Calculations on LaAlSi in I41md with rev-vdW-DF2 yield a cell volume per atom of 22.9 Å^3/atom.

Calculations on ordered GaP₀.₁₂₅As₀.₇₅Sb₀.₁₂₅ in Pmm2 (biaxial ε∥ = -1%, (001) plane) with GGA-PBEsol yield a cell volume per atom of 22.8 Å^3/atom.